Computed values

1. bare Cu(111), reaction Hf(MeCp)2Me2 → Hf(MeCp)2Me* + Me* (Hf(MeCp)2Me2 = dimethylbis(methylcyclopentadienyl)hafnium) at a full inhibitor layer of aniline (bound by aniline → C6H6N* + ½ H2; 5.4 per nm²), 1.48 nm² cell, gas at 10 Pa: transition-state theory on rev-vdW-DF2//r2SCAN+rVV10 (remark: not checked against measurements; a higher saddle may lie on the way; a surface atom is drawn up, over an unknown barrier; from a constrained structure, not a true saddle; the product can fall back, so it assumes a further step that takes 1 s; with estimated vibrations) log10(r_net / s⁻¹) per site at 150 °C, competing reactions neglected -37.1, log10(r_net / s⁻¹) per site at 250 °C, competing reactions neglected -32.7, log10(r_net / s⁻¹) per site at 350 °C, competing reactions neglected -29.7
2. a-HfO2 with 6.7 OH groups per nm² after chemisorption of Ru(DMBD)(CO)3 as Ru(DMBD)(CO)2* with loss of CO, reaction Ru(dmbd)(CO)2* + H2 → Ru(dmbd)(CO)(H2)* + CO, 1.19 nm² cell, gas at 10 Pa: transition-state theory on optB88-vdW//r2SCAN+rVV10 (remark: not checked against measurements; one patch of a glass that a learned potential made; the ligand could probably leave far faster unaided; the precursor's own reaction is doubtful; with estimated vibrations) log10(r_net / s⁻¹) per site at 150 °C, competing reactions neglected -15.7, log10(r_net / s⁻¹) per site at 250 °C, competing reactions neglected -11.9, log10(r_net / s⁻¹) per site at 350 °C, competing reactions neglected -9.2, log10(r_net / s⁻¹) per site at 450 °C, competing reactions neglected -7.3
3. amorphous SiO2 surface with an OH density of 4.1 nm⁻², reaction O-[C3H9Si]* + Cu(hfac)2 → O-Cu(hfac)* + [C3H9Si]hfac (Cu(hfac)2 = bis(hexafluoroacetylacetonato)copper) at a full inhibitor layer of (dimethylamino)trimethylsilane (bound by SiMe3(NMe2) + H* → SiC3H9* + C2H7N; 2.8 per nm²), 1.45 nm² cell, gas at 10 Pa: transition-state theory on r2SCAN+rVV10 (remark: not checked against measurements; crowded by its periodic images; one patch of a glass that a learned potential made; the slab has a lower form; with estimated vibrations) log10(r_net / s⁻¹) per site at 150 °C, competing reactions neglected -23.5, log10(r_net / s⁻¹) per site at 250 °C, competing reactions neglected -19.6, log10(r_net / s⁻¹) per site at 350 °C, competing reactions neglected -16.9
4. bare W(110), reaction Ru(acac)3 → C15H20O6Ru* + H* (by C-H scission; Ru(acac)3 = tris(acetylacetonato)ruthenium), 1.48 nm² cell, gas at 10 Pa: transition-state theory on r2SCAN+rVV10 (remark: this method missed its lab check on sticking probabilities; a lower path may exist; assumes that the H is carried off; crowded by its periodic images; the adsorbed molecule has a nearly broken bond) log10(r_net / s⁻¹) per site at 150 °C, competing reactions neglected -10.6, log10(r_net / s⁻¹) per site at 250 °C, competing reactions neglected -5.8, log10(r_net / s⁻¹) per site at 350 °C, competing reactions neglected -2.5, log10(r_net / s⁻¹) per site at 450 °C, competing reactions neglected -0.2
5. clean TiN(100), reaction CH3O3S* + H2 → MeSO3H + H* at a full inhibitor layer of methanesulfonic acid (bound by MeSO3H → CH3SO3* + ½ H2; 5.6 per nm²), 1.78 nm² cell, gas at 10 Pa: transition-state theory on optB88-vdW//r2SCAN+rVV10 (remark: r2SCAN+rVV10 missed its lab check on layers' densities and losses) log10(r_net / s⁻¹) per site at 150 °C, competing reactions neglected -30.4, log10(r_net / s⁻¹) per site at 250 °C, competing reactions neglected -23.1, log10(r_net / s⁻¹) per site at 350 °C, competing reactions neglected -18.7, log10(r_net / s⁻¹) per site at 450 °C, competing reactions neglected -15.7
6. bare Ru(0001), reaction Hf(MeCp)2Me2 → HfC7H10* + C6H7* + CH3* (in which further bonds part too; Hf(MeCp)2Me2 = dimethylbis(methylcyclopentadienyl)hafnium), 1.57 nm² cell, gas at 10 Pa: transition-state theory on optB88-vdW//r2SCAN+rVV10 (remark: r2SCAN+rVV10 missed its lab check on sticking probabilities; a higher saddle may lie on the way; a lower path may exist; other bonds change too; the adsorbed molecule has a nearly broken bond; the saddle may be that of another motion) log10(r_net / s⁻¹) per site at 150 °C, competing reactions neglected 4.1, log10(r_net / s⁻¹) per site at 250 °C, competing reactions neglected 4.1, log10(r_net / s⁻¹) per site at 350 °C, competing reactions neglected 4.0, log10(r_net / s⁻¹) per site at 450 °C, competing reactions neglected 4.0